{"compound": "hexagonal K2O9Si4", "space_group": "P6_3/m", "method": "r2SCAN shifted to the HSE06 gap", "optical absorption edge at 1 μm⁻¹ (direct transitions only) [eV]": 7.92, "theoretical E_onset − E_g [eV]": 1.28, "optical absorption edge at 10 μm⁻¹ (direct transitions only) [eV]": 8.89, "α_dir(589 nm) [per μm]": 0.00, "theoretical maximum power conversion efficiency of a 0.5 μm thick solar cell from direct absorption [%]": 0.0}
{"compound": "monoclinic Br6CdCsV", "space_group": "C2", "method": "r2SCAN+U+rVV10 shifted to the HSE06 gap", "optical absorption edge at 1 μm⁻¹ (direct transitions only) [eV]": 2.86, "theoretical E_onset − E_g [eV]": 0.11, "optical absorption edge at 10 μm⁻¹ (direct transitions only) [eV]": 4.76, "α_dir(589 nm) [per μm]": 0.00, "theoretical maximum power conversion efficiency of a 0.5 μm thick solar cell from direct absorption [%]": 4.7}
{"compound": "monoclinic Br2Cs5I3", "space_group": "C2/m", "method": "r2SCAN shifted to the HSE06 gap + spin-orbit coupling", "optical absorption edge at 1 μm⁻¹ (direct transitions only) [eV]": 4.76, "theoretical E_onset − E_g [eV]": 0.10, "optical absorption edge at 10 μm⁻¹ (direct transitions only) [eV]": 5.42, "α_dir(589 nm) [per μm]": 0.00, "theoretical maximum power conversion efficiency of a 0.5 μm thick solar cell from direct absorption [%]": 0.0}
{"compound": "tetragonal Au2F8Sr", "space_group": "I-4", "method": "r2SCAN shifted to the HSE06 gap", "optical absorption edge at 1 μm⁻¹ (direct transitions only) [eV]": 4.78, "theoretical E_onset − E_g [eV]": 0.06, "optical absorption edge at 10 μm⁻¹ (direct transitions only) [eV]": 6.39, "α_dir(589 nm) [per μm]": 0.00, "theoretical maximum power conversion efficiency of a 0.5 μm thick solar cell from direct absorption [%]": 0.0}